crystal; functional; remark; result
Im-3m Nb(110) on I4/mcm Ta2B(211); r²SCAN+rVV10; -; "work of separation (WoS) 5.27 J m⁻²; shortest film–substrate distance 2.27 Å; V_CPD 0.0332 eV"
VFeSb(100)/BaSnO3(100), coincidence cell 2; r²SCAN+rVV10; -; "work of separation (WoS) 2.24 J m⁻²; shortest film–substrate distance 1.78 Å; interfacial dipole 0.511 eV"
Au(001)–S-terminated Ti2SC(0001) interface; r²SCAN+rVV10; -; "interfacial cleavage energy 1.44 J m⁻²; min(W_sep, 2γ_metal) 1.44 J m⁻²; contact angle θ 88.0 deg; interfacial spacing d 2.42 Å"
Ru(0001)–MoN(10−11) interface; r²SCAN+rVV10; -; "interfacial cleavage energy 3.98 J m⁻²; min(W_sep, 2γ_metal) 3.98 J m⁻²; contact angle θ 76.9 deg; interfacial spacing d 1.73 Å"
Zr(0001)/HfIr3(111); r²SCAN+rVV10; -; "work of separation (WoS) 5.40 J m⁻²; shortest film–substrate distance 2.68 Å; V_CPD -0.521 eV"
Pt(100)/TaN(10-11) (P-6m2), coincidence cell 4; r²SCAN+rVV10; -; "work of separation (WoS) 5.90 J m⁻²; shortest film–substrate distance 2.60 Å; V_CPD 1.57 eV"
AuZn(110)/cubic ZnS(110); r²SCAN+rVV10; this method failed a lab check: work of separation; work of separation (WoS) 0.791 J m⁻²
Fm-3m Ag(100) on P-4m2 InGaAs2(001) [zincblende (100)], fit 3; r²SCAN+rVV10; this method failed a lab check: work of separation; work of separation (WoS) 1.21 J m⁻²
DyH2(111)/Si(110); r²SCAN+rVV10; this method failed a lab check: work of separation; work of separation (WoS) 2.07 J m⁻²
In(110)/FeB(110), coincidence cell 2; r²SCAN+rVV10; -; "work of separation (WoS) 1.92 J m⁻²; shortest film–substrate distance 2.44 Å; V_CPD -0.723 eV"
R-3m RbHoSe2(10-14) on I-42d CuBSe2(101); r²SCAN+rVV10; -; "work of separation (WoS) 0.724 J m⁻²; shortest film–substrate distance 2.34 Å; interfacial dipole -1.30 eV"
ZrRu(110)/Co2MnSi(110); r²SCAN+rVV10; -; "work of separation (WoS) 4.17 J m⁻²; shortest film–substrate distance 2.58 Å; V_CPD -0.466 eV"
YF3(010)/KO(010), coincidence cell 2; r²SCAN+rVV10; -; "work of separation (WoS) 0.262 J m⁻²; shortest film–substrate distance 2.53 Å; interfacial dipole 0.675 eV"
VH2(111)/Cu2SiSe3(010); r²SCAN+rVV10; this method failed a lab check: work of separation; work of separation (WoS) 0.935 J m⁻²
Ti6Ge5(010)/HfMo2(110); r²SCAN+rVV10; -; "work of separation (WoS) 4.78 J m⁻²; shortest film–substrate distance 2.59 Å; V_CPD -0.124 eV"
Pm-3m CoAl(110) on Fddd TiSi2(010), fit 3; r²SCAN+rVV10; -; "work of separation (WoS) 3.35 J m⁻²; shortest film–substrate distance 2.13 Å; V_CPD 0.629 eV"
V2Se9(110)/CoAl2O4(100); r²SCAN+rVV10; -; "work of separation (WoS) 1.29 J m⁻²; shortest film–substrate distance 1.90 Å; interfacial dipole -0.308 eV"
Sb(0001)–Ti-terminated Ti3SiC2(0001) interface; r²SCAN+rVV10; -; "interfacial cleavage energy 2.10 J m⁻²; contact angle θ 0 deg; interfacial spacing d 2.35 Å"
Pb(111) on Mo2N(001) (anti-anatase structure); r²SCAN+rVV10; -; "interfacial cleavage energy 1.70 J m⁻²; min(W_sep, 2γ_metal) 0.931 J m⁻²; contact angle θ 0 deg; interfacial spacing d 2.40 Å"
Zr(0001)/Cu2SiSe3(010); r²SCAN+rVV10; this method failed a lab check: work of separation; work of separation (WoS) 2.83 J m⁻²
Fm-3m Au(111) on I4/mmm Ba2PbO4(112), fit 3; r²SCAN+rVV10; this method failed a lab check: work of separation; work of separation (WoS) 0.884 J m⁻²
P6222 NbSi2(0001) on P21/c As2S3(010); r²SCAN+rVV10; this method failed a lab check: work of separation; work of separation (WoS) 1.15 J m⁻²
GdSb(100)/bcc W(100); r²SCAN+rVV10; -; "work of separation (WoS) 3.75 J m⁻²; shortest film–substrate distance 2.89 Å; V_CPD -0.386 eV"
Sr2SnS4(010)/La2SiO5(10-1); r²SCAN+rVV10; -; "work of separation (WoS) 0.970 J m⁻²; shortest film–substrate distance 2.42 Å; interfacial dipole -0.223 eV"